Calculated properties

Compound & Space group & System & Functional & Remark & Result \\
\hline
Be$_2$F$_3$I & No. 8 & +1% uniaxial strain along [010] & HSE06+D3 & - & maximum first-shell bond length around beryllium 1.570 angstrom; average transverse strain -0.237 % \\
Pt$_4$Pd & No. 12 & +0.5% uniaxial strain along [010] & r2SCAN & - & lattice parameter along the a axis 9.232 angstrom; b 2.794 angstrom; c 6.804 angstrom; ρ 19.30 g cm⁻³; average nearest-neighbor distance 2.760 angstrom; min. Pd–1NN distance 2.768 angstrom \\
TiMo2TaSe8 & P-6m2 & on the lattice of TiMo2TaS8 & r²SCAN+rVV10 & - & mean density of states in a window of roughly ±0.4 eV centred on E$_F$ 0.297 states/eV per atom \\
Ni$_3$PtRu$_2$Mn$_2$ & No. 12 & - & PBEsol & - & cell volume per atom 12.3 Å3/atom \\
SnCuSb & No. 107 & - & rVV10 & - & cell volume per atom 23.3 Å3/atom \\
chalcopyrite cadmium silicon arsenide & - & -2.25% biaxial strain in the (100) plane & PBEsol & - & cell volume per atom 23.2 Å3/atom \\
ordered ZnS$_{0.2}$Te$_{0.8}$ & No. 44 & - & r2SCAN & - & conduction-band effective mass 0.14 m_e \\
Ga$_2$CdAu$_2$La & No. 164 & +3% uniaxial strain along [0001], other dimensions held & r2SCAN & doubtful & E(ε) − E(0) 5.024 meV/atom \\
Al$_6$Ge$_5$ & No. 167 & - & PBEsol & - & direction-averaged hole mass m$_h$ (harmonic mean) 0.291 m_e; Voigt–Reuss–Hill shear modulus 41.90 GPa; Young's modulus E in the Hill approximation 105.4 GPa; elastic constant C$_{11}$ 126.7 GPa; elastic constant C$_{12}$ 43.76 GPa \\
indium bismuthide (InBi) & No. 129 & -3.6% biaxial strain in the (100) plane & r²SCAN+D3(BJ) & - & calculated band-gap energy 0.00 eV \\
Mg2Zn3Te2O3 & P1 & - & HSE06 & - & calculated lowest direct band-gap energy E$_{dir}$ 1.709 eV \\
Ir$_7$Cu & No. 225 & -3% biaxial strain in the (001) plane & CHGNet 0.3.0 (machine-learned potential) & - & cell volume per atom 14.0 Å3/atom \\
Ni$_2$Au$_2$TeO$_6$ & No. 12 & - & PBEsol & not the ground state & cell volume per atom 13.3 Å3/atom \\
Be$_2$Mg$_2$CsAs$_3$ & No. 47 & - & r2SCAN & - & cell volume per atom 23.3 Å3/atom \\
Zn$_3$CoBa & No. 221 & - & SevenNet-l3i5 (machine-learned potential) & - & bulk modulus 58 GPa \\
NbRu5Al4 & P4/mmm & - & r2SCAN & - & ρ 8.468 g cm⁻³; average nearest-neighbor distance 2.603 angstrom; lattice parameter along the a axis 3.043 angstrom; c 14.96 angstrom; avg. NN distance at the Al site (8 neighbors) 2.613 angstrom \\
YLa$_3$Mg$_2$O$_8$ & No. 38 & - & r2SCAN & - & strong-absorption edge at α = 10 × 10⁴ cm⁻¹ 5.124 eV; 589 nm reflectivity 13.31 %; refractive index n (λ = 589 nm) 2.149; extinction coefficient at 589 nm 0.000; refractive index n (λ = 193 nm) 2.590; extinction coefficient at 193 nm 1.108 \\
Au$_3$AgPd$_4$V$_4$ & No. 5 & - & PBEsol & doubtful & mean density of states in a window of roughly ±0.4 eV centred on E$_F$ 0.797 states/eV per atom; maximum local spin moment 0.753 μ_B \\
EuHg & Pm-3m & - & PBEsol & - & longitudinal sound speed in the polycrystalline material 2.659 km/s; speed of sound (shear waves, polycrystal) 1.471 km/s; Debye temperature from elastic constants 162.0 K \\
LaMg$_4$Ge$_3$ & No. 123 & - & PET-OMat-S (machine-learned potential) & - & elastic constant C$_{44}$ 25.15 GPa; VRH Poisson's ratio 0.280; longitudinal sound speed in the polycrystalline material 4.666 km/s; speed of sound (shear waves, polycrystal) 2.581 km/s; Debye temperature from elastic constants 303.8 K \\
SnSr$_2$H$_8$ & No. 12 & - & HSE06 & - & calculated lowest direct band-gap energy E$_{dir}$ 3.572 eV; direction-averaged hole mass m$_h$ (harmonic mean) 4.472 m_e; median optical excitation energy 7.406 eV \\
Ni$_2$CoRuSi$_8$ & No. 166 & -1% uniaxial strain along [1-100] & HSE06 & - & mean density of states in a window of roughly ±0.4 eV centred on E$_F$ 0.209 states/eV per atom \\
GePbC & No. 109 & - & PET-MAD-S 1.6 (machine-learned potential) & without LO-TO splitting & highest-frequency Γ mode without LO–TO splitting 667 cm⁻¹ \\
Ta5Nb5Mn2 & Pmm2 & Pmm2 order with 34% unlike pairs & optB88-vdW & - & calculated band-gap energy 0.00 eV \\
SnNiRhCeSb & No. 129 & - & r2SCAN & doubtful: the cell isn't fully relaxed & cell volume per atom 20.2 Å3/atom \\
C$_5$H$_4$N$_2$O$_3$S$_2$ & No. 2 & at 1 GPa & rVV10 & - & min. optical phonon freq. at Γ (imag. as negative) 68.71 cm⁻¹ \\
GaAuSc & No. 189 & - & r2SCAN & - & ρ 9.480 g cm⁻³; average nearest-neighbor distance 2.737 angstrom; lattice parameter along the a axis 7.314 angstrom; c 3.534 angstrom; avg. NN distance at the Ga site (10 neighbors) 2.915 angstrom \\
FeRh4ZnCd2 & P4/mmm & on the lattice of FeRh4ZnIn2 & HSE06 & - & calculated band-gap energy 0.00 eV \\
Mn$_2$Ge & No. 194 & -3% uniaxial strain along [0001] & r2SCAN & - & mean density of states in a window of roughly ±0.2 eV centred on E$_F$ 0.663 states/eV per atom; spin polarization near the Fermi level -22.81 %; maximum local spin moment 2.753 μ_B \\
ordered WS$_{1.5}$Se$_{0.5}$ & No. 160 & R3m order with 5% unlike pairs & HISS+SOC & - & calculated band-gap energy 1.32 eV \\
AlGa$_6$PSb$_6$ & No. 44 & - & B3LYP+SOC & - & calculated band-gap energy 0.94 eV \\
Ta5W4Ru & P4/mmm & - & PET-OMat-S (machine-learned potential) & - & elastic constant C$_{44}$ 73.92 GPa; VRH Poisson's ratio 0.347; longitudinal sound speed in the polycrystalline material 4.516 km/s; speed of sound (shear waves, polycrystal) 2.186 km/s; Debye temperature from elastic constants 285.2 K \\